Compound  Symmetry  System  Functional  Result
Ta<sub>3</sub>Be<sub>2</sub>Si  #227  (211) surface  DFT (r2SCAN)  surface energy 2.53 J/m2
ZrSe2  Fd-3m  -  optB86b-vdW  volume 25.6 Å³/atom